First-principles data

With LAK, we obtain for SrCaAsI (Pmm2) (+1% biaxial strain in (001), no Poisson relaxation) an electron effective mass of 0.31 m_e.
Calculations on BaPb2Sn3O9 (P4/mmm) (uniaxially strained by +4.5% along [110]) with GGA-PBEsol yield an electron effective mass of 0.21 m_e.
With DFT-LDA, we obtain for CdPbTe2 (P3m1) an electron effective mass of 0.30 m_e.
With GGA-PBE, we obtain for Li2TaPO6 (R-3) an electron effective mass of 1.18 m_e.
With revPBE+D3(BJ), we obtain for RbKO (P4/nmm) an electron effective mass of 0.40 m_e.
With GLLB-SC, we obtain for Zr3SiO8 (P-43m) (uniaxially strained by +3.6% along [110]) an electron effective mass of 2.78 m_e.
As measured, Si3N4 (amorphous) has an electron mass of 0.5 m_e (film, approximate value). With GFN1-xTB (tight binding), we obtain for willemite-II Si3N4 an electron effective mass of 0.76 m_e.
Calculations on ScCu2InO4 (P-3m1) (uniaxially strained by -2% along [1-100]) with GLLB-SC yield an electron effective mass of 0.51 m_e.
With GGA-PBE, we obtain for Sr3MgNb2O9 (P-3m1) an electron effective mass of 0.70 m_e.
With GGA-PBEsol, we obtain for YPb2TaO6 (Amm2) an electron effective mass of 0.45 m_e.
With SCAN, we obtain for ZrGeO4 (P-4m2) an electron effective mass of 0.28 m_e.
With r2SCAN+D3(BJ), we obtain for S (P3121) an electron effective mass of 1.33 m_e.
With DFT-LDA, we obtain for InAlZnO4 (R3m) (-1% equibiaxial strain in (0001)) an electron effective mass of 0.25 m_e.
With GLLB-SC, we obtain for Pd3P2S8 (P-3m1) (+3% uniaxial deformation along [1-100], cell otherwise fixed) an electron effective mass of 1.10 m_e.
With r2SCAN meta-GGA, we obtain for Hf3Si3N8 (C2) an electron effective mass of 0.69 m_e.
With r2SCAN meta-GGA, we obtain for Zr3N2O3 (Cmc21) (-2.25% equibiaxial strain in (001)) (remark: doubtful) an electron effective mass of 1.13 m_e.